rev-vdW-DF2 gives NaNbS3 (space group Amm2, No. 38) a calculated band gap of 0.00 eV. HSE06 hybrid DFT predicts that Mg4CdHgSe6 (space group P1, No. 1) has a calculated band gap of 2.48 eV.